Q: What does WC give for RuRhCo2Ni (Cm) (remark: doubtful: it includes the strain energy of another functional's geometry)?
A: The mixing enthalpy with respect to Cm RuRhCo₃ and Cm RuRhNi₃ is -2.400 meV per atom.